Simulation summary

crystal  space group  case  functional  remark  result
Au3RbSi  R3m  (11-20) surface, thickness t = 10.2 Å  SevenNet-0 (machine-learned potential)  -  surface energy 0.4 J/m²
Al4RhRu3  P4/mmm  -  hybrid DFT (HSE06)  doubtful: it includes the strain energy of another functional's geometry  energy of formation -1.0 eV per atom
Pb2HgMgS2Se2  P2/m  -  MACE-MPA-0 (machine-learned potential)  -  energy of formation -0.6 eV per atom
Lu4Sr3O9  R3  -  DFT (PBEsol)  -  energy of formation -3.3 eV per atom
rock-salt cadmium selenide  -  Hg_{Cd} center, 1-in-16 replacement  DFT (PBEsol)  doubtful  density of states within about 0.4 eV of the Fermi level 0.290 states/eV per atom
La6RhCo2  P-31m  (11-20) surface, 7.0 Å film  DFT (PBEsol)  -  density of states within about 0.2 eV of the Fermi level 1.310 states/eV per atom
PbGeI4  C2/m  freestanding sheet, 1L  DFT (r2SCAN)  -  ionization potential 6.3 eV
PtRu5  P-6m2  (11-20) surface, thickness t = 8.1 Å  DFT-LDA  -  work function 4.7 eV